Computed values

a-InGaZnO4 at a low density of 5.24 g/cm³, Zn atom (neighbours O at 1.85, 1.86 and 2.00 Å; nearest metal Ga at 2.72 Å; 4.1 Å from the defect) at an O vacancy (charge +1; the missing O was bonded to 1 In, 1 Ga and 1 Zn; nearest metals In at 1.8 Å, Zn at 2.1 Å, Ga at 2.8 Å, In at 3.0 Å and Ga at 3.3 Å) by HSE06 on r²SCAN geometries (remark: a learned potential made the glass; this form is never the stable one in HSE06) => s-projected atomic spin population (PAW sphere) 0.005 electrons, p-orbital spin population in the atom's PAW sphere 0.003 electrons, local d spin magnetization in the PAW sphere 0.000 electrons
Ga2O3 (amorphous), Ga atom (neighbours O at 1.86, 1.88, 1.91, 1.99 and 2.06 Å; nearest metal Ga at 2.95 Å; 4.65 Å from the defect) at an O vacancy (charge +1; the missing O was bonded to 3 Ga; nearest metals Ga at 1.7 Å, Ga at 2.0 Å, Ga at 2.3 Å, Ga at 3.3 Å and Ga at 3.3 Å) by HSE06 on r²SCAN geometries (remark: a learned potential made the glass; this form is never the stable one in HSE06) => s-projected atomic spin population (PAW sphere) 0.003 electrons, p-orbital spin population in the atom's PAW sphere 0.002 electrons, local d spin magnetization in the PAW sphere 0.001 electrons
amorphous In-Ga-Zn oxide (In:Ga:Zn = 1:3:6), Zn atom (neighbours O at 1.86, 1.90, 1.92 and 2.28 Å; nearest metal Zn at 2.89 Å; 2.9 Å from the defect) at interstitial H (charge 0; as H on metal; nearest metals Zn at 1.8 Å, Ga at 2.8 Å, Zn at 2.9 Å, Zn at 3.0 Å and Zn at 3.2 Å) by HSE06 on r²SCAN geometries (remark: a learned potential made the glass; the structure isn't a minimum in HSE06; this form is never the stable one in HSE06) => s-projected atomic spin population (PAW sphere) -0.001 electrons, p-orbital spin population in the atom's PAW sphere -0.001 electrons, local d spin magnetization in the PAW sphere 0.000 electrons
amorphous Ga-Zn oxide (Ga:Zn = 1:1), O atom (neighbours Ga at 1.90 Å (which has 3 O), Zn at 1.96 Å (4 O), Zn at 1.97 Å (4 O), Zn at 2.13 Å (3 O); 2.84 Å from the defect) at an O vacancy holding one H (charge 0; as H on metal; the missing O was bonded to 2 Ga and 2 Zn; nearest metals Ga at 1.6 Å, Ga at 1.7 Å, Zn at 2.1 Å, Zn at 2.4 Å and Zn at 2.9 Å) by HSE06 on r²SCAN geometries (remark: a learned potential made the glass; this form is never the stable one in HSE06) => s-projected atomic spin population (PAW sphere) 0.012 electrons, p-orbital spin population in the atom's PAW sphere 0.069 electrons
amorphous Ga-Zn-O with Ga:Zn = 1:2, Ga atom (neighbours O at 1.82, 1.83, 1.87 and 1.87 Å; nearest metal Zn at 2.95 Å; 4.27 Å from the defect) at an O vacancy (charge +1; the missing O was bonded to 1 Ga and 3 Zn; nearest metals Ga at 1.7 Å, Zn at 1.8 Å, Zn at 2.6 Å, Zn at 2.6 Å and Zn at 3.5 Å) by r²SCAN (remark: a learned potential made the glass; this form is never the stable one in HSE06) => s-projected atomic spin population (PAW sphere) 0.003 electrons, p-orbital spin population in the atom's PAW sphere 0.003 electrons, local d spin magnetization in the PAW sphere 0.001 electrons
amorphous oxide with a metal composition of In:Ga:Zn = 1:3:2, Ga atom (neighbours O at 1.82, 1.82 and 1.86 Å; nearest metal Zn at 2.93 Å; 1.79 Å from the defect) at an O vacancy (charge +1; the missing O was bonded to 1 In and 2 Ga; nearest metals Ga at 1.8 Å, Ga at 1.9 Å, In at 2.7 Å, Zn at 3.4 Å and In at 3.5 Å) by LAK on r²SCAN geometries (remark: a learned potential made the glass; this form is never the stable one in HSE06) => s-projected atomic spin population (PAW sphere) 0.042 electrons, p-orbital spin population in the atom's PAW sphere 0.066 electrons, local d spin magnetization in the PAW sphere 0.012 electrons
amorphous In-Zn-O with In:Zn = 1:2, Zn atom (neighbours O at 1.94, 1.94 and 1.99 Å; nearest metal Zn at 2.63 Å; 1.73 Å from the defect) at an O vacancy (charge +1; the missing O was bonded to 3 Zn; nearest metals Zn at 1.7 Å, Zn at 1.8 Å, Zn at 2.1 Å, Zn at 2.9 Å and Zn at 3.2 Å) by LAK on r²SCAN geometries (remark: a learned potential made the glass; it may ionize in a larger cell; this form is never the stable one in HSE06) => s-projected atomic spin population (PAW sphere) 0.054 electrons, p-orbital spin population in the atom's PAW sphere 0.057 electrons, local d spin magnetization in the PAW sphere 0.004 electrons
amorphous In-Zn-O with In:Zn = 2:1, In atom (neighbours O at 2.06, 2.11, 2.12, 2.15 and 2.20 Å; nearest metal In at 3.13 Å; 2.78 Å from the defect) at interstitial H (charge 0; as H on metal; nearest metals Zn at 1.7 Å, Zn at 2.4 Å, In at 2.8 Å, In at 3.1 Å and Zn at 3.2 Å) by LAK on r²SCAN geometries (remark: a learned potential made the glass; the structure isn't a minimum in HSE06; this form is never the stable one in HSE06) => s-projected atomic spin population (PAW sphere) -0.002 electrons, p-orbital spin population in the atom's PAW sphere -0.002 electrons, local d spin magnetization in the PAW sphere 0.000 electrons
amorphous oxide with a metal composition of In:Ga:Zn = 1:1:2, H atom (neighbours Zn at 2.20 Å (which has 4 O), In at 2.25 Å (5 O); nearest O at 1.83 and 2.63 Å; H at 0.787 Å) at an O vacancy holding two H (charge +1; as H2; the missing O was bonded to 2 In and 2 Zn; nearest metals In at 2.1 Å, Zn at 2.3 Å, In at 2.6 Å, Zn at 3.0 Å and Ga at 3.4 Å) by LAK on r²SCAN geometries (remark: a learned potential made the glass; it may ionize in a larger cell; this form is never the stable one in HSE06) => s-projected atomic spin population (PAW sphere) 0.037 electrons
amorphous Ga-Zn-O with Ga:Zn = 5:1, O atom (neighbours Ga at 1.78 Å (which has 3 O), Ga at 1.90 Å (5 O), Ga at 2.00 Å (5 O); 3.18 Å from the defect) at an O vacancy (charge +1; the missing O was bonded to 2 Ga and 1 Zn; nearest metals Ga at 1.9 Å, Ga at 1.9 Å, Zn at 2.6 Å, Ga at 3.1 Å and Ga at 3.3 Å) by r²SCAN (remark: a learned potential made the glass; this form is never the stable one in HSE06) => s-projected atomic spin population (PAW sphere) 0.003 electrons, p-orbital spin population in the atom's PAW sphere 0.062 electrons